Calculated properties

According to hybrid DFT (HSE06), Na2MoO2Se2 in C2/c, #15 (remark: doubtful: it relaxed to a cell whose proportions differ from the given one's by over 8%) has a vt (polycrystal) of 1.508 km s⁻¹ and a Debye temperature from elastic constants of 174.5 K. At the MACE-MPA-0 (machine-learned potential) level, Au6Sn2BiSb3 in Amm2, #38 shows a vt (polycrystal) of 1.016 km s⁻¹ and a Debye temperature from elastic constants of 118.2 K. At the DFT-PBEsol level, LuSc2AlO6 in R3, #146 shows a vt (polycrystal) of 3.848 km s⁻¹ and a Debye temperature from elastic constants of 572.4 K. According to DFT-PBEsol, Sb2CrO2S3 in I4/mmm, #139 has a vt (polycrystal) of 2.867 km s⁻¹ and a Debye temperature from elastic constants of 381.6 K. At the DFT-PBEsol level, IrCo4 in I4/m shows a vt (polycrystal) of 3.165 km s⁻¹ and a Debye temperature from elastic constants of 469.3 K. At the DFT (r2SCAN) level, Mg5SSe4 in Immm, #71 shows a vt (polycrystal) of 3.518 km s⁻¹ and a Debye temperature from elastic constants of 428.1 K. At the EAM (force field) level, Pt2CoNiCu2Al4 in Cm, #8 shows a vt (polycrystal) of 2.128 km s⁻¹ and a Debye temperature from elastic constants of 291.0 K. At the DFT (r2SCAN) level, EuLaPd2Sb2 in P-3m1 shows a vt (polycrystal) of 1.883 km s⁻¹ and a Debye temperature from elastic constants of 213.1 K.